Calculated properties

otherwise clean Si(001)-2×1, strained by +1.5% in its plane, reaction SiH2* → SiH* + H* (decomposition of an adsorbed fragment; the group's H moves to a surface Si atom that is bonded to its site) bridging neighbouring atoms of two dimers in one row (Si and Si), 2.44 nm² cell by transition-state theory on RPBE//r2SCAN+rVV10 (remark: r2SCAN+rVV10 missed its lab check on barriers; a bare dimer is flat rather than buckled in some state; a state with two lone dangling bonds may have a lower, spin-polarized form; on this stretched face a flat dimer may be lower) => log k (base 10, s⁻¹), 400 °C 7.5, log k (base 10, s⁻¹), 600 °C 8.9, log k (base 10, s⁻¹), 800 °C 9.7, log k (base 10, s⁻¹), 1000 °C 10.3
α-cristobalite SiO2(101) with single silanols (one OH per surface Si) at 4.9 per nm², reaction O-SiH(NMe2)2* → O-SiH(NMeCH2)* + HNMe2 (hydrogen transfer between ligands; following O-H* + SiH(NMe2)3 → O-SiH(NMe2)2* + HNMe2; the grafted Si is bonded to one O of the surface), lateral cell area of 1.63 nm² by transition-state theory on rev-vdW-DF2//r2SCAN+rVV10 (remark: not checked against measurements; a lower path may exist) => log k (base 10, s⁻¹), 100 °C -19.6, log k (base 10, s⁻¹), 200 °C -12.8, log k (base 10, s⁻¹), 300 °C -8.4, log k (base 10, s⁻¹), 400 °C -5.3
Si0.5Ge0.5(100)-(2×1) slab whose dimer atoms each carry one H, reaction Si-H* + AlMe2(OiPr) → Si-AlMe(OiPr)* + CH4 (ligand exchange on a hydrogen-ended surface), lateral cell area of 1.22 nm² by transition-state theory on ωB97M-V//r2SCAN+rVV10 with a CCSD(T) cluster correction (remark: not checked against measurements; one random arrangement of the alloy) => log k (base 10, s⁻¹) referenced to the adsorbed state, T = 100 °C -6.9, log k (base 10, s⁻¹) referenced to the adsorbed state, T = 200 °C -2.8, log k (base 10, s⁻¹) referenced to the adsorbed state, T = 300 °C -0.1, log k (base 10, s⁻¹) referenced to the adsorbed state, T = 400 °C 1.8